| compound | case | method | remark | log10(θ) at adsorption-desorption equilibrium for the intact molecule, 250 °C, reactions ignored |
|---|---|---|---|---|
| Ru(0001) surface covered by disordered RuO2 with 3.8 OH/nm² (Ru native-oxide model) | tricarbonyl(trimethylenemethane)ruthenium adsorbed on a full inhibitor layer of bis(dimethylamino)dimethylsilane (bound by SiMe2(NMe2)2 + H* → SiC4H12N* + C2H7N; 1.9 per nm²), 1.57 nm² supercell, gas pressure 10 Pa | transition-state theory on optB88-vdW//r²SCAN+rVV10 | not checked against measurements; its electronic state is in doubt; one patch of a glass that a learned potential made; with estimated vibrations | -7.4 |
| Ru (0001), bare | dicarbonyl(cyclopentadienyl)(ethyl)ruthenium adsorbed on a full inhibitor layer of butanethiol (bound by BuSH → C4H9S* + ½ H2; 5.7 per nm²), less one molecule per cell,, 1.57 nm² supercell, gas pressure 10 Pa | transition-state theory on r²SCAN+rVV10 | not checked against measurements; with estimated vibrations | -9.1 |